Computed values

- Zr7C3N4 in #8, Si_C (site 2 of 3), 1 out of 9: r²SCAN+SOC density of states within about 0.4 eV of the Fermi energy 0.242 states/eV per atom
- W3MoS2Te6 in Pmm2, neutral S vacancy, 24-atom cell, from the pure elements: r²SCAN+rVV10 defect formation energy 3.90 eV
- MnPd6In in #123: optB86b-vdW density of states within about 0.4 eV of the Fermi energy 0.856 states/eV per atom, spin polarisation in the vicinity of the Fermi level 4.80 %, maximum spin magnetic moment on a single atom 3.794 Bohr magnetons
- Ti4MoBi in C2/m, (010) surface, 5.1 Å film: DFT-HSE06 (remark: doubtful: it includes the strain energy of another functional's geometry) surface energy 2.00 J m⁻²
- ordered K0.75Rb0.25Cl2F in #139: HSE12 (remark: doubtful: it includes the strain energy of another functional's geometry) enthalpy of mixing ΔH_mix from the P4/mmm end members RbCl2F and KCl2F 1.346 meV per atom
- ordered InP0.5As0.25Sb0.25 in #156: r²SCAN+SOC (remark: doubtful: it includes the strain energy of another functional's geometry) formation energy per atom -0.30 eV/atom
- PdTl2F6 in #164: DFT-HSE06 theoretical bandgap 3.66 eV
- Li2CaMgCl6 in #146: AM05 theoretical largest energy gap near the Fermi level 5.676 eV, theoretical HOMO-LUMO energy gap ΔEHL 5.676 eV
- Al5P4Sb in I-4, neutral Sb vacancy, 40-atom cell: DD-r²SCANH theoretical HOMO-LUMO energy gap ΔEHL 1.154 eV, total spin moment ms of the cell 1 Bohr magnetons, maximum spin magnetic moment on a single atom 0.060 Bohr magnetons
- Pt2Ni3Cu5 in P-6m2: DFT-r2SCAN density of states within about 0.4 eV of the Fermi energy 0.904 states/eV per atom
- CdZn3S2Se2 in Cm: Stillinger-Weber (force field) (remark: without LO-TO splitting) highest optical phonon frequency at Γ 442 cm-1
- Sn3TeSe8 in #166, two-dimensional structure, 1-layer: TM E_vac − E_VBM 5.59 eV
- ordered W0.5Mo0.5S1.5Se0.5, two-dimensional structure: TPSS (remark: doubtful) EA 4.15 eV
- BaTa4O6 in P4/mmm, K substituting for Ba, 1 in 4: DFT-PBEsol substitutional energy 1.40 eV
- Te6As3P5 in #6: rev-vdW-DF2 average distance from As to its 3 nearest neighbors 2.654 Å, average distance from P to its 3 nearest neighbors 2.622 Å
- BaRuP in #129: vdW-DF2 cell volume per atom 28.8 Å³/atom
- YScAuAg (110) in #99, 7.3 Å thick: DFT-HSE06 (remark: doubtful: it includes the strain energy of another functional's geometry) surface energy 1.13 J m⁻²
- BeHg2PbS4 in #111: DFT-HSE06 (remark: doubtful: it includes the strain energy of another functional's geometry) enthalpy of mixing ΔH_mix from the P-43m end members BeHg3S4 and BePb3S4 18.22 meV per atom
- Mo3GeSi5 (010) in #44, 4.8 Å thick: DFT-r2SCAN theoretical bandgap 0.00 eV
- FeAs4 in C2/m, (010) surface, 11.2 Å film: DFT-r2SCAN E_vac − E_VBM 5.03 eV
- Li4OBr2 in I4/mmm: DFT-HSE06 theoretical bandgap 6.04 eV
- RuPtNi2Al4 in #123, Cu_Ni (site 1 of 2), 1 out of 8: DFT-r2SCAN density of states within about 0.4 eV of the Fermi energy 0.358 states/eV per atom
- Ge4SSe2Te in Pm, Ga substituting for Ge (next to 2 Se and 1 Te), 12.5% Ga: rev-vdW-DF2 average distance from the dopant site to its 3 nearest neighbors 2.826 Å, ΔV/V (per-atom volumes) -1.741 %
- MnNiZnCd5 in Amm2: PET-OMat-S (machine-learned potential) (remark: doubtful: the cell and its end members may not have kept one structure) enthalpy of mixing ΔH_mix from the P4/mmm end members MnNiZn6 and MnNiCd6 16.86 meV per atom
- MgLuAlO4 in #160, V_O⁰ (next to 1 Al), 28-atom cell, chemical potentials of the pure elements: DFT-r2SCAN defect formation energy 7.06 eV
- BaCoTe2O8 (100) in #12, 8.5 Å thick: HISS maximum spin magnetic moment on a single atom 1.931 Bohr magnetons
- Sn2GeSe3 (11-20) in #156, 8.2 Å thick: HISS E_vac − E_VBM 5.17 eV
- ordered In0.75Al0.25As0.5Sb0.5 in #38: DFT-r2SCAN a-axis lattice constant 4.391 Å, lattice parameter b 8.838 Å, c 12.46 Å
- Pu4SO3F4 in #121: PBEsol+U (remark: doubtful: the result may have an error that comes from the set-up or the analysis) maximum spin magnetic moment on a single atom 4.284 Bohr magnetons
- As3Se2 in #166, V_As⁰ (3-fold site), 35-site supercell, μ_As at the As-rich limit: r²SCAN+D3(BJ)-ATM defect formation energy 0.66 eV
- SnTe3 in #123, Bi_Sn, 1 out of 8: optB86b-vdW density of states within about 0.4 eV of the Fermi energy 0.472 states/eV per atom
- Nb2FeGa3 (10-10) in #194, 13.1 Å thick: DFT-r2SCAN (remark: doubtful) electron work function 4.16 eV